Simulation summary

1. CoSrSiH (space group P4/nmm): DFT (r2SCAN) net magnetic moment μ 0.00 μB/atom